{"compound": "lanthanum beryllium antimonide (La2BeSb4)", "space_group": "P-4m2, No. 115", "method": "r²SCAN+rVV10", "wavelength of the reflectance dip [nm]": 500, "reflectance at the dip minimum [%]": 41}
{"compound": "intermetallic Ba2CoIr", "space_group": "R3m, No. 160", "method": "r²SCAN+rVV10", "wavelength of the reflectance dip [nm]": 500, "reflectance at the dip minimum [%]": 38}
{"compound": "Ti3ZnCN", "space_group": "P-3m1, No. 164", "method": "r²SCAN", "wavelength of the reflectance dip [nm]": 520, "reflectance at the dip minimum [%]": 48}
{"compound": "HfPt6Cu", "space_group": "P4/mmm", "method": "r²SCAN", "wavelength of the reflectance dip [nm]": 700, "reflectance at the dip minimum [%]": 53}
{"compound": "intermetallic Co2Pd", "space_group": "Fd-3m, No. 227", "method": "r²SCAN", "wavelength of the reflectance dip [nm]": 740, "reflectance at the dip minimum [%]": 50}
{"compound": "intermetallic SrPd2Al5", "space_group": "Immm, No. 71", "method": "r²SCAN", "wavelength of the reflectance dip [nm]": 570, "reflectance at the dip minimum [%]": 52}
{"compound": "europium carbide (EuC10)", "space_group": "Im-3, No. 204", "method": "r²SCAN", "wavelength of the reflectance dip [nm]": 390, "reflectance at the dip minimum [%]": 26}
{"compound": "ordered Y2CTe0.5Se0.5", "space_group": "P-6m2, No. 187", "method": "r²SCAN", "wavelength of the reflectance dip [nm]": 410, "reflectance at the dip minimum [%]": 24}
{"compound": "barium silver telluride (BaAg3Te3)", "space_group": "P63/m, No. 176", "method": "r²SCAN+rVV10", "wavelength of the reflectance dip [nm]": 720, "reflectance at the dip minimum [%]": 7}
{"compound": "Zr8C4ON3", "space_group": "R-3m, No. 166", "method": "r²SCAN", "wavelength of the reflectance dip [nm]": 480, "reflectance at the dip minimum [%]": 17}
{"compound": "barium platinum aluminum silicide (Ba2Pt6AlSi)", "space_group": "R-3m, No. 166", "method": "r²SCAN", "wavelength of the reflectance dip [nm]": 610, "reflectance at the dip minimum [%]": 50}
{"compound": "BaLaNiO4", "space_group": "I4mm", "method": "r²SCAN+U", "wavelength of the reflectance dip [nm]": 500, "reflectance at the dip minimum [%]": 11}
{"compound": "yttrium aluminum germanide (YAl3Ge3)", "space_group": "R-3, No. 148", "method": "r²SCAN", "wavelength of the reflectance dip [nm]": 630, "reflectance at the dip minimum [%]": 44}
{"compound": "hafnium cobalt ruthenium carbide (HfCoRu2C)", "space_group": "P4/mmm, No. 123", "method": "r²SCAN", "wavelength of the reflectance dip [nm]": 610, "reflectance at the dip minimum [%]": 48}
{"compound": "intermetallic ScMgAg3", "space_group": "Cmcm, No. 63", "method": "r²SCAN", "wavelength of the reflectance dip [nm]": 410, "reflectance at the dip minimum [%]": 41}
{"compound": "potassium mercury oxide (K6Hg2O)", "space_group": "Fm-3m, No. 225", "method": "r²SCAN", "wavelength of the reflectance dip [nm]": 420, "reflectance at the dip minimum [%]": 8}
{"compound": "intermetallic BaRhCuZn", "space_group": "R3m, No. 160", "method": "r²SCAN", "wavelength of the reflectance dip [nm]": 410, "reflectance at the dip minimum [%]": 44}
{"compound": "barium yttrium telluride (BaYTe2)", "space_group": "R-3m, No. 166", "method": "r²SCAN+rVV10", "wavelength of the reflectance dip [nm]": 650, "reflectance at the dip minimum [%]": 7}
{"compound": "platinum copper indium boride (Pt4Cu2In2B)", "space_group": "I4/mmm, No. 139", "method": "r²SCAN", "wavelength of the reflectance dip [nm]": 660, "reflectance at the dip minimum [%]": 47}
{"compound": "La2RhAs2", "space_group": "P63/mmc", "method": "r²SCAN+rVV10", "wavelength of the reflectance dip [nm]": 440, "reflectance at the dip minimum [%]": 31}
{"compound": "intermetallic BaPdInGa", "space_group": "R3m, No. 160", "method": "r²SCAN", "wavelength of the reflectance dip [nm]": 480, "reflectance at the dip minimum [%]": 25}
{"compound": "hafnium oxide (Hf3O)", "space_group": "P6322, No. 182", "method": "r²SCAN", "wavelength of the reflectance dip [nm]": 660, "reflectance at the dip minimum [%]": 46}
{"compound": "intermetallic BaRhPtIn2", "space_group": "P4/nmm, No. 129", "method": "r²SCAN", "wavelength of the reflectance dip [nm]": 720, "reflectance at the dip minimum [%]": 61}
{"compound": "TiSiTe", "space_group": "P4/nmm, No. 129", "method": "r²SCAN+rVV10", "wavelength of the reflectance dip [nm]": 490, "reflectance at the dip minimum [%]": 41}